First-principles data

Q: What does DFT (r2SCAN) give for the Ca4FeO5(100) surface (#87) (thickness t = 3.7 Å)?
A: The mean distance to the nearest neighbour is 2.159 Å, the distance between the film's outermost nuclei is 3.350 Å and the shortest distance between two atoms is 1.992 Å.

Task: estimate the DFT (r2SCAN) result for the Ba2Zn2O2SeTe(11-20) surface (#156) (thickness t = 10.5 Å).
Answer: electron affinity 1.86 eV

Task: estimate the DFT (r2SCAN) result for a gold atom occupying a copper lattice site in CuO (#131) (1 in every 16 substituted).
Answer: lattice constant a 2.921 Å, lattice constant c 5.145 Å, mean distance from the doped site to its 4 nearest neighbours 2.064 Å and change in volume per atom 2.243 %

Q: What does hybrid DFT (HSE06) give for the LaCN2F(110) surface (#11) (thickness t = 12.6 Å)?
A: The electron affinity is 1.84 eV.

Task: estimate the vdW-DF3-opt2 result for Pd substituting for Au (next to 7 Au and 3 In) in Au7In3 (P-3c1) (1 in 42) (remark: doubtful: it includes the strain energy of another functional's geometry).
Answer: substitution energy -0.54 eV

Q: What does DFT-PBEsol give for a (100) film of PtSnSe (about 9 Å thick, with Pb for the outermost Sn)?
A: The mean distance to the nearest neighbour is 2.526 Å, the height between the outermost atoms is 7.969 Å and the distance from a replaced site to the nearest atom of the rest of the film is 2.669 Å.

Task: estimate the hybrid DFT (HSE06) result for the ScZrRuAg(110) surface (#99) (thickness t = 4.5 Å).
Answer: density of states within about 0.2 eV of the Fermi level 0.524 states/eV per atom

Q: What does DFT (r2SCAN) give for the LaPt2Zn4(100) surface (#136) (thickness t = 11.3 Å) (remark: doubtful)?
A: The density of states within about 0.2 eV of the Fermi level is 0.555 states/eV per atom.

Q: What does hybrid DFT (HSE06) give for the Pb7Se6Te(001) surface (#12) (thickness t = 9.6 Å)?
A: The ionization energy is 4.76 eV.

Task: estimate the MACE-MPA-0 (machine-learned potential) result for Ti3Ir2CoGa2Al (#38).
Answer: energy of formation -0.74 eV/atom

Task: estimate the DFT (r2SCAN) result for the (101) surface of Ti4CoAg (P4/mmm) (11.3 Å film).
Answer: mean distance to the nearest neighbour 2.636 Å, distance between the film's outermost nuclei 10.34 Å and shortest distance between two atoms 2.364 Å

Task: estimate the DFT-PBEsol result for the (001) surface of AgSn2Bi (Cmcm) (4.3 Å film).
Answer: density of states within about 0.2 eV of the Fermi level 0.455 states/eV per atom

Task: estimate the DFT-PBEsol result for Hf2Ta2C3 (#12).
Answer: elastic Debye temperature 470.6 K

Q: What does DFT (LDA) give for a neutral vacant yttrium site (6-fold site) in Y3Si2 (#127) (30-atom host supercell)?
A: The density of states within about 0.4 eV of the Fermi level is 0.770 states/eV per atom.

Task: estimate the hybrid DFT (HSE06) result for Cr2Pd4AgAu (#139) (remark: doubtful: the cells may be in different spin or electronic states, so their differences needn't come from the stated change).
Answer: density of states within about 0.4 eV of the Fermi level 0.315 states/eV per atom, spin polarisation near the Fermi level 20.67 % and largest spin moment on one atom 3.796 μB

Task: estimate the DFT (r2SCAN) result for the Ni4CuSn(110) surface (#12) (thickness t = 13.0 Å).
Answer: surface energy 2.03 J/m2